Calculated properties

crystal; symmetry; system; theory; remark; result
Ag3CuNa2Cl6; C2, monoclinic; (100) in-plane biaxial strain of -3.6%; PBEsol; -; lowest optical phonon at the zone centre (negative if imaginary) 17.41 cm⁻¹
PtNb4; C2/m, monoclinic; -; HSE06; -; lowest optical phonon at the zone centre (negative if imaginary) 80.22 cm⁻¹
C3IN; P21/m, monoclinic; -; r²SCAN+rVV10+SOC; doubtful: it relaxed to a cell whose proportions differ from the given one's by over 8%; volume 21 Å³ per atom
PtSrO3; Imma, orthorhombic; (100) in-plane biaxial strain of -1%; HISS; -; volume 12 Å³ per atom
RhNiAl2; Cm; -; rev-vdW-DF2; doubtful: it includes the strain energy of another functional's geometry; formation energy -0.8 eV per atom
HfZr2N3; Immm, orthorhombic; -; r²SCAN; -; "density of states within about 0.2 eV of the Fermi level 0.315 states/eV per atom; Drude plasma energy (mean over directions) 8.145 eV; resistivity times mean free path, ρλ (mean over directions) 7.418 10⁻¹⁶ Ω m²"
NiCo3Fe2; P4mm, tetragonal; -; PBEsol+SOC; -; magnetic moment 1.8 μB per atom
NiFeNbSi2; I-4m2, tetragonal; -; HSE06; -; calculated band gap 0.0 eV
ordered ZrTe0.75Se0.25; C2, monoclinic; -; optB86b-vdW; doubtful: it includes the strain energy of another functional's geometry; formation energy -1.0 eV per atom
Au3Ni; P4/mmm, tetragonal; -; HSE06; -; "density of states within about 0.2 eV of the Fermi level 0.315 states/eV per atom; mean Fermi velocity 8.037 10⁵ m/s"
Ag2Ti; Cmmm, orthorhombic; -; PBEsol; -; formation energy 0.1 eV per atom
ordered Cd0.5Zn0.5SiSb0.5P1.5; P1, triclinic; at 8 gigapascals; LMBJ; -; calculated smallest direct gap 1.457 eV